Crystal  Space group  Case  Method  Remark  Energy relative to the Pmmm order [meV/atom]
Ti2CdSi  I4/mmm  -  PBE+rVV10L  doubtful: it includes the strain energy of another functional's geometry  6.981
MnCo2NiAl4  Cmmm  Cmmm order with 43% unlike pairs  WC  doubtful: it includes the strain energy of another functional's geometry  5.134
ZrGe2SiO8  Amm2  -  r2SCAN meta-GGA  -  -21.41
Ti2TaZrSi4  Cmmm  -  PET-MAD-S 1.6 (machine-learned potential)  -  -9.568